Computed values

formula & space group & functional & result \\
\hline
Y$_4$CuGa & C2/c, no. 15 & DFT (r2SCAN) & average partial charge on yttrium by Bader partitioning 1.15 e; average partial charge on copper by Bader partitioning -2.07 e; average partial charge on gallium by Bader partitioning -2.51 e \\
ReS2O9Cl & P-1 & r2SCAN+rVV10 & average partial charge on rhenium by Bader partitioning 2.89 e; average partial charge on sulfur by Bader partitioning 3.97 e; average partial charge on chlorine by Bader partitioning -0.30 e; average partial charge on oxygen by Bader partitioning -1.17 e \\
Ti$_3$InC$_2$ & P6$_3$/mmc, no. 194 & DFT (r2SCAN) & average partial charge on titanium by Bader partitioning 1.59 e; average partial charge on indium by Bader partitioning -0.81 e; average partial charge on carbon by Bader partitioning -1.99 e \\
Y$_3$Ir$_3$Zn & Cmcm, no. 63 & DFT (r2SCAN) & average partial charge on yttrium by Bader partitioning 1.68 e; average partial charge on iridium by Bader partitioning -1.71 e; average partial charge on zinc by Bader partitioning 0.09 e \\
Bi2Si3O9 & P63/m & DFT (r2SCAN) & average partial charge on bismuth by Bader partitioning 2.08 e; average partial charge on silicon by Bader partitioning 3.33 e; average partial charge on oxygen by Bader partitioning -1.57 e \\
Sc$_5$CuAg$_4$ & P4/mmm, no. 123 & DFT (r2SCAN) & average partial charge on scandium by Bader partitioning 1.53 e; average partial charge on copper by Bader partitioning -1.56 e; average partial charge on silver by Bader partitioning -1.53 e \\
Nd$_2$Zn$_6$Ge$_3$ & P$\bar{6}$2m, no. 189 & DFT (r2SCAN) & average partial charge on neodymium by Bader partitioning 1.47 e; average partial charge on zinc by Bader partitioning 0.03 e; average partial charge on germanium by Bader partitioning -1.03 e \\
Cs$_2$AgCmBr$_6$ & Fm$\bar{3}$m, no. 225 & r2SCAN+rVV10 & average partial charge on cesium by Bader partitioning 0.88 e; average partial charge on silver by Bader partitioning 0.56 e; mean net Bader charge per curium atom 1.90 e; average partial charge on bromine by Bader partitioning -0.70 e \\
CdPoI$_6$ & C2/m, no. 12 & r2SCAN+rVV10 & average partial charge on cadmium by Bader partitioning 0.88 e; average partial charge on polonium by Bader partitioning 1.17 e; average partial charge on iodine by Bader partitioning -0.34 e \\
danburite (CaSi$_2$B$_2$O$_8$) & - & DFT (r2SCAN) & average partial charge on calcium by Bader partitioning 1.69 e; average partial charge on silicon by Bader partitioning 3.34 e; average partial charge on boron by Bader partitioning 2.45 e; average partial charge on oxygen by Bader partitioning -1.66 e \\
SrLaFeVO$_6$ & P1, no. 1 & r2SCAN+U & average partial charge on strontium by Bader partitioning 1.62 e; average partial charge on lanthanum by Bader partitioning 2.16 e; average partial charge on iron by Bader partitioning 1.91 e; average partial charge on vanadium by Bader partitioning 2.20 e; average partial charge on oxygen by Bader partitioning -1.32 e \\
EuIrGe$_2$ & Cmcm, no. 63 & DFT (r2SCAN) & average partial charge on europium by Bader partitioning 1.42 e; average partial charge on iridium by Bader partitioning -1.24 e; average partial charge on germanium by Bader partitioning -0.09 e \\
Hf$_2$Ti$_3$N$_4$ & P$\bar{3}$m1, no. 164 & DFT (r2SCAN) & average partial charge on hafnium by Bader partitioning 2.06 e; average partial charge on titanium by Bader partitioning 1.20 e; average partial charge on nitrogen by Bader partitioning -1.93 e \\
La7RhCl12 & R-3 & r2SCAN+rVV10 & average partial charge on lanthanum by Bader partitioning 1.71 e; average partial charge on rhodium by Bader partitioning -2.59 e; average partial charge on chlorine by Bader partitioning -0.78 e \\
Sc$_3$Os$_2$Al & P4/mmm, no. 123 & DFT (r2SCAN) & average partial charge on scandium by Bader partitioning 1.50 e; average partial charge on osmium by Bader partitioning -1.83 e; average partial charge on aluminum by Bader partitioning -0.82 e \\
Ba$_2$TiVS$_6$ & P$\bar{3}$m1, no. 164 & DFT (r2SCAN) & average partial charge on barium by Bader partitioning 1.56 e; average partial charge on titanium by Bader partitioning 1.84 e; average partial charge on vanadium by Bader partitioning 1.63 e; average partial charge on sulfur by Bader partitioning -1.10 e \\